Calculated properties

wurtzite AlN [P63mc], Y on Al's site next to Zn on Al's site, charge -1, atom: Y with 5 N at 2.15 to 2.99 Å, part of the defect | HSE06 ΔSCF on r²SCAN geometries (remark: such values missed their lab check, which had only other elements) | Y 3d binding energy minus that of yttrium substituting for aluminum in charge state 0: -0.61 eV
cubic Y<sub>2</sub>O<sub>3</sub>, zirconium–vacancy complex (Zr<sub>Y</sub>–Vac<sub>O</sub>), charge +1, on the Y site with 6 O at 2.25 to 2.33 Å, atom: Y with 5 O at 2.23 to 2.29 Å, 2.3 Å from the defect | PBEsol ΔSCF on r²SCAN geometries (remark: such values missed their lab check, which had only other elements) | Y 3d core-level shift relative to the same site in the perfect crystal: 0.07 eV | Y 3d core-level binding energy shift relative to the average over Y sites in the perfect crystal: 0.15 eV